Computed values

With r2SCAN+rVV10, we obtain for a (100)-oriented surface of Cr2AgTe4 (Fd-3m, cubic) (Ag termination above 2 Te) a workfunction of 4.8 eV.